Task: estimate the harmonic transition-state theory on RPBE//rev-vdW-DF2 result for SiHCl3* ⟶ SiHCl2* + Cl* on a 9.1 nm⁻² Cl-precovered, Si-terminated NbSi2(10-12) surface (1.53 nm² surface supercell) (remark: the layer has a lower arrangement that the search missed; the surface itself rearranges; counts from the reactant's rearranged layer; the top may be too high, as its layer is in a higher form than the reactant's; the search may have missed a lower arrangement of the layer; may include a further rebuilding of the surface).
Answer: log10(sr) at 300 °C, with sr the reactive sticking coefficient without blocking by the layer -36.7

Q: What does harmonic transition-state theory on RPBE//rev-vdW-DF2 give for the elementary step Si2H6(ads) → SiH3SiH2(ads) + H(ads) on CH2CHCH2-precovered (2.9 nm⁻²) δ-Ni2Si(100) with Ni termination, indexed in the b < a < c setting (1.05 nm² surface supercell) (remark: the layer rearranges into a higher form than its reference, and a lower one may exist)?
A: The log10(sr) at 300 °C, with sr the reactive sticking coefficient without blocking by the layer is -0.4.

Task: estimate the harmonic transition-state theory on r²SCAN+rVV10//rev-vdW-DF2 result for the reaction Si2H6* → SiH3SiH2* + H* on Mo(321) precovered with 10.8 F per nm² (1.11 nm² cell) (remark: the same calculation in rev-vdW-DF2 missed its lab check on clean surfaces' barriers; the saddle is mainly another motion than the bond's breaking).
Answer: log10(sr) at 300 °C, with sr the reactive sticking coefficient without blocking by the layer 0.0

Task: estimate the harmonic transition-state theory on rev-vdW-DF2 result for the reaction Ru(PhEt)(chd)* → Ru(cyclo[CH2CHCHCHCHCH])(PhEt)* + H* on Ru(10-15) precovered with 1.2 PhEt per nm² (1.69 nm² cell, PhEt: ethylbenzene, chd: 1,3-cyclohexadiene) (remark: this method missed its lab check on clean surfaces' barriers; may be too fast, as any rise to the separated fragments isn't counted).
Answer: log10(sr) at 300 °C, with sr the reactive sticking coefficient without blocking by the layer 0.0

Q: What does harmonic transition-state theory on r²SCAN+rVV10//rev-vdW-DF2 give for the splitting of surface-bound HCOOH into surface-bound HCOO and H on the iridium (211) surface already carrying 1.6 ethylcyclopentadienyl ligands per square nanometer (1.82 nm² surface supercell) (remark: the same calculation in rev-vdW-DF2 missed its lab check on clean surfaces' barriers; any barrier to entering the layer is left out)?
A: The log10(sr) at 300 °C, with sr the reactive sticking coefficient without blocking by the layer is 0.0.

Task: estimate the harmonic transition-state theory on rev-vdW-DF2 result for surface Al(C2H5)3 splitting into Al(C2H5)2 and C2H5, all adsorbed, on Al/Rh-terminated RhAl(110) precovered with 4.0 C2H5 per nm² (1.01 nm² surface supercell) (remark: this method missed its lab check on clean surfaces' barriers; the barrier may be too high, as the path starts above the reactants' lowest state; the layer rearranges into a higher form than its reference, and a lower one may exist; the saddle is mainly another motion than the bond's breaking; may be too fast, as any rise to the separated fragments isn't counted).
Answer: log10(sr) at 300 °C, with sr the reactive sticking coefficient without blocking by the layer -5.1

Q: What does harmonic transition-state theory on rev-vdW-DF2 give for the reaction Al(CH3CH(CH2)CH3)3* → Al(CH3CH(CH2)CH3)2* + CH3CH(CH2)CH3* on Al-terminated RuAl(100) precovered with 6.2 CO per nm² (1.61 nm² cell) (remark: this method missed its lab check on clean surfaces' barriers; the barrier may be far too high, as the path may not begin at the reactant's lowest pose; the layer rearranges into a higher form than its reference, and a lower one may exist; any barrier to entering the layer is left out; only an estimate, as no saddle converged; may be too fast, as any rise to the separated fragments isn't counted)?
A: The log10(sr) at 300 °C, with sr the reactive sticking coefficient without blocking by the layer is -3.9.

Task: estimate the harmonic transition-state theory on RPBE//rev-vdW-DF2 result for the reaction Rh(Me-amd)(CO)2* → Rh(CO)2* + Me-amd* on Rh(111) precovered with 10.2 H per nm² (1.57 nm² cell, Me-amd: N,N'-dimethylacetamidinate) (remark: the barrier may be far too high, as the path may not begin at the reactant's lowest pose; DFT didn't follow the whole path; may be too fast, as any rise to the separated fragments isn't counted).
Answer: log10(sr) at 300 °C, with sr the reactive sticking coefficient without blocking by the layer -7.6

Task: estimate the harmonic transition-state theory on optB88-vdW//rev-vdW-DF2 result for Si2H6* splitting into 2 SiH3* on Si-terminated CoSi2(111) precovered with 9.9 Cl per nm² (1.12 nm² surface supercell) (remark: the same calculation in rev-vdW-DF2 missed its lab check on clean surfaces' barriers; the layer has a lower arrangement that the search missed; the surface itself rearranges; the layer rearranges into a higher form than its reference, and a lower one may exist; may include a further rebuilding of the surface; no saddle, and the path may rise further).
Answer: log10(sr) at 300 °C, with sr the reactive sticking coefficient without blocking by the layer -34.9

Q: What does harmonic transition-state theory on RPBE//rev-vdW-DF2 give for the reaction TiCpCl3* → TiCl3* + (Cp)* on Al-terminated Al3Ti(110) precovered with 5.0 C2H5 per nm² (1.4 nm² cell) (remark: the program warned about an electronic state; the layer rearranges into a higher form than its reference, and a lower one may exist; a lower path, on which other bonds change too, may exist; may be too fast, as any rise to the separated fragments isn't counted)?
A: The log10(sr) at 300 °C, with sr the reactive sticking coefficient without blocking by the layer is -48.6.

Task: estimate the harmonic transition-state theory on optB88-vdW//rev-vdW-DF2 result for the reaction SiH3Cl* → SiH2Cl* + H* on Si-terminated TaSi2(10-12) precovered with 15.7 F per nm² (1.53 nm² cell) (remark: the same calculation in rev-vdW-DF2 missed its lab check on clean surfaces' barriers; the layer has a lower arrangement that the search missed; the surface itself rearranges; counts from the reactant's rearranged layer; the top may be too high, as its layer is in a higher form than the reactant's; the search may have missed a lower arrangement of the layer; may include a further rebuilding of the surface; the saddle is mainly another motion than the bond's breaking).
Answer: log10(sr) at 300 °C, with sr the reactive sticking coefficient without blocking by the layer -12.8

Task: estimate the harmonic transition-state theory on optB88-vdW//rev-vdW-DF2 result for the reaction PtCl2(CO)2* → PtCl2(CO)* + CO* on Si-terminated PtSi(011) (axes b < a < c) precovered with 15.8 Si per nm² (1.58 nm² cell) (remark: the same calculation in rev-vdW-DF2 missed its lab check on clean surfaces' barriers; the search may have missed a lower arrangement of the layer; only an estimate, as no saddle converged; may be too fast, as any rise to the separated fragments isn't counted).
Answer: base-10 logarithm of the reactive sticking coefficient at 300 °C 0.0

Q: What does harmonic transition-state theory on r²SCAN+rVV10//rev-vdW-DF2 give for the reaction Co(acac)3* → Co(acac)2* + acac* on Co/Si-terminated CoSi(100) precovered with 14.1 Si per nm² (1.56 nm² cell, acac: acetylacetonate) (remark: the same calculation in rev-vdW-DF2 missed its lab check on clean surfaces' barriers; the energy of spin polarization is rev-vdW-DF2's; the slab's lower magnetic state isn't used; may be too fast, as any rise to the separated fragments isn't counted)?
A: The base-10 logarithm of the reactive sticking coefficient at 300 °C is -2.5.

Task: estimate the harmonic transition-state theory on RPBE//rev-vdW-DF2 result for AlCl3* → AlCl2* + Cl* on I-precovered, Al-terminated Al3Ta(110) (5.7 I/nm²) (1.4 nm² surface supercell) (remark: any barrier to entering the layer is left out; may be too fast, as any rise to the separated fragments isn't counted).
Answer: log10(sr) at 300 °C, with sr the reactive sticking coefficient without blocking by the layer -11.5